Relaxed structures from a DFT study of Zr(NMe2)4 adsorbed on bare MgO(100)

They can include metastable forms and reference structures, such as a clean host or a free molecule. Learned potentials proposed many of the starting structures, and made any amorphous part.

A slab (C8H24Mg48N4O48Zr), relaxed in r2SCAN+rVV10 with the first 32 atoms held:
133
Lattice="11.8655 0 0 0 11.8655 0 0 0 28" pbc="T T F"
O 1.464 1.476 5
O 4.431 1.476 5
O 7.397 1.476 5
O 10.364 1.476 5
Mg 2.948 2.96 5.04
Mg 5.915 2.96 5.04
Mg 8.881 2.96 5.04
Mg 11.847 2.96 5.04
O 1.464 4.442 5
O 4.431 4.442 5
O 7.397 4.442 5
O 10.364 4.442 5
Mg 2.948 5.926 5.04
Mg 5.915 5.926 5.04
Mg 8.881 5.926 5.04
Mg 11.847 5.926 5.04
O 1.464 7.408 5
O 4.431 7.408 5
O 7.397 7.408 5
O 10.364 7.408 5
Mg 2.948 8.892 5.04
Mg 5.915 8.892 5.04
Mg 8.881 8.892 5.04
Mg 11.847 8.892 5.04
O 1.464 10.375 5
O 4.431 10.375 5
O 7.397 10.375 5
O 10.364 10.375 5
Mg 2.948 11.859 5.04
Mg 5.915 11.859 5.04
Mg 8.881 11.859 5.04
Mg 11.847 11.859 5.04
Mg 4.429 1.478 7.11
Mg 7.406 1.465 7.127
Mg 10.373 1.467 7.104
O 8.896 2.942 7.132
O 2.945 2.961 7.122
O 5.912 2.966 7.11
Mg 1.454 4.433 7.132
Mg 4.426 4.445 7.115
Mg 7.393 4.447 7.111
Mg 10.373 4.434 7.123
O 2.948 5.924 7.117
O 5.913 5.926 7.118
O 8.872 5.928 7.107
O 11.849 5.927 7.112
Mg 1.467 7.405 7.11
Mg 4.433 7.406 7.111
Mg 7.394 7.413 7.114
Mg 10.361 7.411 7.108
O 2.957 8.882 7.102
O 5.915 8.89 7.116
O 8.879 8.895 7.119
O 11.843 8.89 7.111
Mg 1.47 10.369 7.106
Mg 4.435 10.372 7.109
Mg 7.408 10.386 7.133
Mg 10.353 10.392 7.15
O 2.95 11.862 7.113
O 5.913 11.857 7.112
O 8.899 0.011 7.157
O 11.837 0.005 7.158
Mg 1.45 1.487 7.15
O 11.83 2.942 7.156
O 4.433 1.476 9.239
O 7.381 1.502 9.19
Mg 2.95 2.963 9.195
Mg 5.905 2.961 9.181
Mg 8.846 2.993 9.179
O 4.431 4.443 9.239
O 7.39 4.45 9.243
O 1.476 4.468 9.243
O 10.333 4.457 9.177
Mg 2.947 5.928 9.196
Mg 5.911 5.928 9.197
Mg 8.878 5.936 9.177
Mg 11.842 5.934 9.18
O 1.464 7.407 9.232
O 4.431 7.407 9.236
O 7.397 7.407 9.237
O 10.361 7.407 9.234
Mg 2.955 8.882 9.171
Mg 5.912 8.892 9.195
Mg 8.876 8.889 9.189
Mg 11.849 8.874 9.178
O 1.504 10.334 9.168
O 4.433 10.373 9.233
O 7.374 10.361 9.238
Mg 2.968 11.851 9.181
Mg 5.909 11.859 9.179
O 1.48 1.48 9.256
O 10.364 10.362 9.252
Mg 0.072 11.773 9.261
Mg 11.862 3.031 9.398
Mg 8.818 11.839 9.412
O 10.383 1.472 9.604
H 2.179 0.752 11.527
H 0.644 9.447 11.486
H 2.371 10.854 11.543
H 9.695 4.301 11.648
N 8.759 0.305 11.672
H 6.886 1.324 11.686
N 11.483 3.168 11.712
H 11.161 5.271 11.697
H 10.829 9.965 11.709
N 0.381 11.529 11.675
Zr 10.761 1.13 11.817
H 8.278 2.374 11.794
H 8.921 10.096 12.021
C 11.856 10.164 12.011
C 1.8 11.693 11.966
C 7.895 1.391 12.116
H 1.49 4.085 12.054
C 10.701 4.34 12.071
H 7.309 10.749 12.25
H 1.478 2.343 12.293
C 0.884 3.248 12.433
C 8.377 10.966 12.395
H 2.003 11.712 13.045
H 0.095 9.947 13.082
H 7.805 1.419 13.209
H 10.622 4.452 13.161
H 0.738 3.384 13.514
H 8.565 11.05 13.477
N 10.716 1.211 13.923
H 9.384 2.847 14.028
H 0.211 11.521 14.325
C 9.958 2.185 14.679
C 11.457 0.382 14.847
H 10.613 2.819 15.299
H 9.243 1.704 15.368
H 0.257 0.986 15.486
H 10.791 11.691 15.528

A slab (C8H24Mg48N4O48Zr), relaxed in r2SCAN+rVV10 with the first 32 atoms held:
133
Lattice="11.8655 0 0 0 11.8655 0 0 0 28" pbc="T T F"
O 1.464 1.476 5
O 4.431 1.476 5
O 7.397 1.476 5
O 10.364 1.476 5
Mg 2.948 2.96 5.04
Mg 5.915 2.96 5.04
Mg 8.881 2.96 5.04
Mg 11.847 2.96 5.04
O 1.464 4.442 5
O 4.431 4.442 5
O 7.397 4.442 5
O 10.364 4.442 5
Mg 2.948 5.926 5.04
Mg 5.915 5.926 5.04
Mg 8.881 5.926 5.04
Mg 11.847 5.926 5.04
O 1.464 7.408 5
O 4.431 7.408 5
O 7.397 7.408 5
O 10.364 7.408 5
Mg 2.948 8.892 5.04
Mg 5.915 8.892 5.04
Mg 8.881 8.892 5.04
Mg 11.847 8.892 5.04
O 1.464 10.375 5
O 4.431 10.375 5
O 7.397 10.375 5
O 10.364 10.375 5
Mg 2.948 11.859 5.04
Mg 5.915 11.859 5.04
Mg 8.881 11.859 5.04
Mg 11.847 11.859 5.04
O 8.896 0.01 7.132
Mg 4.429 1.474 7.11
Mg 7.406 1.487 7.126
Mg 10.373 1.485 7.104
O 2.95 2.956 7.113
O 5.913 2.961 7.112
Mg 1.47 4.449 7.106
Mg 4.435 4.446 7.11
Mg 7.408 4.432 7.133
O 2.957 5.935 7.103
O 5.915 5.927 7.116
O 8.878 5.923 7.119
O 11.843 5.927 7.111
Mg 1.467 7.413 7.11
Mg 4.433 7.411 7.112
Mg 7.394 7.404 7.114
Mg 10.361 7.407 7.108
O 2.949 8.893 7.116
O 5.913 8.892 7.118
O 8.872 8.889 7.107
O 11.848 8.89 7.112
Mg 1.455 10.384 7.132
Mg 4.426 10.373 7.114
Mg 7.392 10.371 7.111
Mg 10.373 10.383 7.123
O 2.945 11.857 7.122
O 5.912 11.851 7.11
O 11.831 0.01 7.156
Mg 1.45 1.466 7.15
O 8.899 2.941 7.157
O 11.837 2.947 7.158
Mg 10.353 4.426 7.15
O 7.381 1.45 9.188
O 4.434 1.477 9.239
Mg 2.968 2.967 9.182
Mg 5.909 2.959 9.18
O 4.433 4.444 9.233
O 1.504 4.484 9.169
O 7.374 4.456 9.24
Mg 2.955 5.936 9.171
Mg 5.912 5.926 9.196
Mg 8.876 5.928 9.189
Mg 11.849 5.944 9.178
O 1.464 7.411 9.232
O 4.431 7.41 9.236
O 7.396 7.41 9.236
O 10.361 7.41 9.233
Mg 2.947 8.889 9.195
Mg 5.911 8.889 9.197
Mg 8.878 8.882 9.176
Mg 11.841 8.883 9.18
O 1.476 10.349 9.241
O 4.431 10.375 9.239
O 7.39 10.368 9.242
O 10.333 10.361 9.177
Mg 8.846 11.824 9.179
Mg 2.95 11.855 9.195
Mg 5.905 11.856 9.18
O 1.48 1.473 9.257
Mg 0.071 3.045 9.261
O 10.363 4.455 9.251
Mg 8.818 2.977 9.414
Mg 11.863 11.786 9.394
O 10.386 1.478 9.603
H 2.187 2.235 11.54
H 0.606 5.38 11.484
H 2.351 4.001 11.557
H 6.918 1.549 11.673
N 8.762 2.621 11.675
N 0.371 3.296 11.677
H 10.798 4.841 11.7
H 11.231 9.535 11.683
H 9.743 10.473 11.655
N 11.506 11.643 11.706
H 8.339 0.538 11.78
Zr 10.768 1.81 11.816
C 1.79 3.153 11.976
C 11.826 4.656 12.007
H 1.534 10.76 12.024
C 7.926 1.509 12.107
H 8.887 4.691 12.062
C 10.754 10.453 12.066
H 1.492 0.636 12.265
H 7.284 4.008 12.268
C 8.355 3.806 12.416
C 0.917 11.586 12.412
H 1.987 3.135 13.057
H 0.059 4.879 13.078
H 7.835 1.469 13.2
H 10.69 10.332 13.157
H 8.536 3.705 13.498
H 0.787 11.447 13.495
N 10.721 1.72 13.922
H 9.439 0.044 14.02
H 0.158 3.323 14.33
C 9.988 0.724 14.674
C 11.419 2.581 14.85
H 10.659 0.111 15.299
H 9.256 1.183 15.358
H 0.229 2.004 15.503
H 10.726 3.121 15.516

A slab (C8H24Mg48N4O48Zr), relaxed in r2SCAN+rVV10 with the first 32 atoms held:
133
Lattice="11.8655 0 0 0 11.8655 0 0 0 28" pbc="T T F"
O 1.464 1.476 5
O 4.431 1.476 5
O 7.397 1.476 5
O 10.364 1.476 5
Mg 2.948 2.96 5.04
Mg 5.915 2.96 5.04
Mg 8.881 2.96 5.04
Mg 11.847 2.96 5.04
O 1.464 4.442 5
O 4.431 4.442 5
O 7.397 4.442 5
O 10.364 4.442 5
Mg 2.948 5.926 5.04
Mg 5.915 5.926 5.04
Mg 8.881 5.926 5.04
Mg 11.847 5.926 5.04
O 1.464 7.408 5
O 4.431 7.408 5
O 7.397 7.408 5
O 10.364 7.408 5
Mg 2.948 8.892 5.04
Mg 5.915 8.892 5.04
Mg 8.881 8.892 5.04
Mg 11.847 8.892 5.04
O 1.464 10.375 5
O 4.431 10.375 5
O 7.397 10.375 5
O 10.364 10.375 5
Mg 2.948 11.859 5.04
Mg 5.915 11.859 5.04
Mg 8.881 11.859 5.04
Mg 11.847 11.859 5.04
O 5.917 0 7.11
Mg 1.458 1.468 7.121
Mg 4.436 1.48 7.111
Mg 7.402 1.479 7.115
Mg 10.372 1.468 7.13
O 2.956 2.962 7.107
O 5.916 2.96 7.118
O 8.881 2.957 7.117
O 11.846 2.96 7.111
Mg 1.468 4.446 7.107
Mg 4.435 4.448 7.113
Mg 7.396 4.44 7.112
Mg 10.362 4.44 7.11
O 2.95 5.928 7.118
O 5.913 5.925 7.116
O 8.871 5.915 7.102
O 11.851 5.923 7.111
Mg 4.42 7.42 7.133
Mg 7.394 7.405 7.11
Mg 10.36 7.404 7.109
O 5.915 8.891 7.112
O 8.878 8.896 7.113
Mg 1.455 10.364 7.103
Mg 4.423 10.365 7.126
Mg 7.399 10.377 7.11
Mg 10.378 10.381 7.15
O 2.933 11.841 7.132
O 8.883 11.861 7.121
Mg 1.474 7.427 7.152
O 2.929 8.912 7.157
O 11.858 8.905 7.16
O 11.864 11.841 7.156
Mg 2.983 0.027 9.181
O 1.493 1.486 9.177
O 4.438 1.485 9.242
O 7.399 1.476 9.239
O 10.357 1.497 9.245
Mg 2.951 2.971 9.174
Mg 5.918 2.963 9.197
Mg 8.882 2.962 9.195
Mg 11.853 2.968 9.178
O 1.468 4.44 9.232
O 4.432 4.442 9.236
O 7.397 4.441 9.236
O 10.365 4.438 9.231
Mg 2.951 5.926 9.188
Mg 5.916 5.926 9.195
Mg 8.873 5.916 9.173
Mg 11.846 5.909 9.178
O 1.47 7.396 9.249
O 4.452 7.399 9.24
O 7.393 7.407 9.233
O 10.321 7.365 9.165
Mg 5.92 8.894 9.179
Mg 8.862 8.883 9.183
O 4.449 10.401 9.191
O 7.395 10.375 9.238
Mg 5.925 11.862 9.18
Mg 8.877 11.86 9.194
Mg 11.757 8.804 9.287
O 10.348 10.383 9.253
Mg 11.832 0.054 9.365
Mg 3.005 8.881 9.412
O 1.443 10.386 9.607
H 11.269 6.474 11.44
H 9.669 9.633 11.527
H 2.017 1.505 11.633
H 0.462 2.334 11.593
H 9.494 7.871 11.606
N 11.484 8.564 11.619
N 3.08 9.271 11.7
H 4.82 10.504 11.661
N 0.346 0.225 11.805
H 1.062 7.022 11.757
Zr 1.081 10.081 11.841
H 3.317 11.384 11.805
H 10.223 0.946 11.875
C 1.009 1.491 12.048
C 0.014 7.211 11.991
H 4.673 7.92 12.012
C 10.08 8.726 11.975
H 3.073 7.206 12.127
C 3.824 10.45 12.119
C 10.891 0.269 12.428
C 3.647 8.106 12.361
H 10.422 11.149 12.437
H 1.067 1.724 13.121
H 11.703 7.007 13.055
H 9.934 8.777 13.064
H 3.921 10.505 13.213
H 10.938 0.611 13.471
H 3.682 8.217 13.454
N 1.149 10.113 13.947
H 1.393 8.014 14.026
H 1.121 0.305 14.37
C 1.297 8.876 14.687
C 1.177 11.213 14.881
H 0.435 8.692 15.349
H 2.191 8.891 15.331
H 2.101 11.21 15.482
H 0.34 11.164 15.597

A slab (C8H24Mg48N4O48Zr), relaxed in r2SCAN+rVV10 with the first 32 atoms held:
133
Lattice="11.8655 0 0 0 11.8655 0 0 0 28" pbc="T T F"
O 1.464 1.476 5
O 4.431 1.476 5
O 7.397 1.476 5
O 10.364 1.476 5
Mg 2.948 2.96 5.04
Mg 5.915 2.96 5.04
Mg 8.881 2.96 5.04
Mg 11.847 2.96 5.04
O 1.464 4.442 5
O 4.431 4.442 5
O 7.397 4.442 5
O 10.364 4.442 5
Mg 2.948 5.926 5.04
Mg 5.915 5.926 5.04
Mg 8.881 5.926 5.04
Mg 11.847 5.926 5.04
O 1.464 7.408 5
O 4.431 7.408 5
O 7.397 7.408 5
O 10.364 7.408 5
Mg 2.948 8.892 5.04
Mg 5.915 8.892 5.04
Mg 8.881 8.892 5.04
Mg 11.847 8.892 5.04
O 1.464 10.375 5
O 4.431 10.375 5
O 7.397 10.375 5
O 10.364 10.375 5
Mg 2.948 11.859 5.04
Mg 5.915 11.859 5.04
Mg 8.881 11.859 5.04
Mg 11.847 11.859 5.04
O 11.862 0.011 7.132
Mg 1.474 1.488 7.103
Mg 4.417 1.47 7.149
Mg 7.396 1.474 7.11
Mg 10.372 1.487 7.127
O 5.917 2.955 7.113
O 8.88 2.961 7.112
Mg 4.435 4.447 7.109
Mg 7.401 4.446 7.11
Mg 10.375 4.431 7.133
O 2.944 5.928 7.111
O 5.924 5.936 7.102
O 8.882 5.927 7.116
O 11.845 5.923 7.119
Mg 1.462 7.406 7.107
Mg 4.434 7.411 7.11
Mg 7.399 7.411 7.112
Mg 10.36 7.403 7.113
O 2.949 8.892 7.111
O 5.914 8.894 7.117
O 8.879 8.892 7.118
O 11.838 8.89 7.107
Mg 1.472 10.383 7.121
Mg 4.422 10.384 7.13
Mg 7.393 10.373 7.115
Mg 10.359 10.371 7.111
O 5.912 11.856 7.121
O 8.878 11.851 7.11
O 2.931 0.011 7.156
O 0 2.939 7.158
O 2.937 2.946 7.16
Mg 1.456 4.424 7.152
O 10.345 1.45 9.192
O 7.4 1.476 9.238
Mg 5.933 2.968 9.183
Mg 8.875 2.958 9.179
O 7.402 4.444 9.233
O 1.461 4.456 9.25
O 4.474 4.486 9.165
O 10.342 4.454 9.238
Mg 2.95 5.943 9.178
Mg 5.922 5.935 9.172
Mg 8.879 5.925 9.194
Mg 11.844 5.926 9.189
O 1.462 7.412 9.232
O 4.43 7.413 9.231
O 7.398 7.41 9.236
O 10.363 7.409 9.236
Mg 2.942 8.883 9.178
Mg 5.913 8.889 9.196
Mg 8.877 8.888 9.197
Mg 11.844 8.881 9.175
O 1.437 10.366 9.176
O 4.437 10.354 9.246
O 7.396 10.375 9.239
O 10.357 10.367 9.242
Mg 11.812 11.825 9.181
Mg 5.917 11.857 9.194
Mg 8.87 11.855 9.181
O 4.446 1.467 9.252
Mg 3.038 3.047 9.287
Mg 11.79 2.972 9.411
Mg 2.962 11.798 9.365
O 1.485 1.466 9.608
H 3.564 5.366 11.435
H 5.117 2.182 11.527
N 3.32 3.281 11.619
H 5.321 3.942 11.598
H 2.405 9.522 11.599
H 0.865 10.379 11.631
H 9.954 1.403 11.673
N 11.716 2.606 11.695
H 11.443 0.499 11.815
Zr 1.843 1.779 11.843
H 1.899 4.844 11.76
N 2.557 11.629 11.816
H 4.537 10.883 11.896
C 4.722 3.097 11.972
H 10.145 3.985 12.001
C 2.945 4.64 11.99
C 10.954 1.443 12.126
H 11.757 4.675 12.102
C 1.87 10.374 12.052
C 11.17 3.786 12.348
C 3.872 11.564 12.449
H 4.352 0.679 12.469
H 4.87 3.05 13.06
H 3.128 4.843 13.053
H 1.801 10.142 13.125
H 10.861 1.398 13.22
H 11.139 3.686 13.441
H 3.812 11.214 13.488
N 1.771 1.755 13.948
H 1.561 3.858 14.023
H 1.775 11.564 14.376
C 1.639 2.995 14.686
C 1.721 0.657 14.884
H 0.742 2.997 15.325
H 2.501 3.166 15.352
H 0.789 0.67 15.474
H 2.549 0.701 15.611

The free adsorbate (C8H24N4Zr), relaxed in r2SCAN+rVV10:
37
C8H24N4Zr
Zr -0.037 0.019 -0.061
C 1.739 -2.518 -0.082
N 0.699 -1.776 -0.758
C 0.164 -2.503 -1.888
H 1.378 -3.49 0.289
H 2.591 -2.721 -0.748
H 2.118 -1.961 0.78
H 0.937 -2.703 -2.645
H -0.633 -1.931 -2.371
H -0.254 -3.477 -1.589
C 1.262 0.252 2.701
N 0.008 0.051 2.008
C -1.1 -0.067 2.927
H 1.52 -0.603 3.346
H 2.082 0.388 1.988
H 1.237 1.146 3.343
H -2.039 -0.205 2.386
H -1.209 0.832 3.554
H -0.978 -0.921 3.61
C 2.421 1.468 -1.554
N 1.234 1.482 -0.736
C 0.947 2.797 -0.198
H 2.611 0.46 -1.926
H 3.309 1.798 -0.992
H 2.326 2.138 -2.422
H 0.054 2.769 0.441
H 1.773 3.182 0.418
H 0.755 3.534 -0.992
C -2.825 -0.774 -0.417
N -1.943 0.321 -0.758
C -2.601 1.356 -1.517
H -2.283 -1.553 0.138
H -3.666 -0.453 0.216
H -3.248 -1.259 -1.31
H -1.899 2.158 -1.753
H -3.004 0.972 -2.466
H -3.444 1.794 -0.962
